Computed values

1. hexagonal ScNi$_5$ [P6/mmm], (11$\bar{2}$0) slab: r2SCAN surface energy 2.18 J/m2
2. troilite (iron monosulfide): r²SCAN+rVV10 density 4.92 g/cm³, energy above competing phases -28 meV/atom, cohesive energy 4.53 eV/atom; vs expt.: density = 4.7 g/cm³ (troilite, specific gravity of mineral); FeS (phase not stated): cohesive energy = 792 kJ/mol (heats of formation)
3. orthorhombic ThVO$_3$ [Pnma], transition: Néel: HSE06 fit to orders mean-field Néel temperature by the fit to orders in HSE06 172 K, Curie-Weiss temperature by the fit to orders in HSE06 -179 K, magnon bandwidth by the fit to orders in HSE06 30 meV, magnon speed by the fit to orders in HSE06 11.5 km/s
4. orthorhombic MnAlF$_7$ [Imma]: r2SCAN net moment 0.00 μB/atom
5. LiGaBr4 [P21/c]: r2SCAN electronic permittivity by r2SCAN 3.25
6. hexagonal Fe$_6$InSn [P$\bar{6}$m2]: r2SCAN bulk modulus 126 GPa
7. monoclinic Fe$_2$MoO$_6$ [C2/c]: r²SCAN+U volume 13.2 Å³/atom
8. orthorhombic Ca$_2$PbSnPo$_3$Te [Pmmm]: r²SCAN+rVV10 bulk modulus 41 GPa
9. tetragonal K$_2$Na$_3$B$_3$ [I4/mmm]: r2SCAN volume 33.5 Å³/atom
10. monoclinic Cu$_2$PtRuO$_5$ [Pm]: r2SCAN density 8.15 g/cm³, energy above competing phases 64 meV/atom, cohesive energy 4.58 eV/atom, states at Fermi level 0.26 per eV per atom
11. monoclinic Mg$_3$(PO$_4$)$_2$·8H$_2$O [C2/m]: r²SCAN+rVV10 energy of formation -1.73 eV/atom
12. monoclinic RuSiO$_5$ [P2$_1$]: r²SCAN+rVV10 calculated band gap 0.00 eV
13. TiTa4C4As [P63/mmc], (0001) surface: r2SCAN work function 5.32 eV
14. tetragonal KNaTc$_2$O$_6$ [P4/mmm]: r2SCAN volume 11.5 Å³/atom
15. rhombohedral ordered Sc$_{0.5}$Ga$_{0.5}$N [R$\bar{3}$m]: r2SCAN energy of formation -1.14 eV/atom
16. SiI4 [Pa-3]: r2SCAN net moment 0.00 μB/atom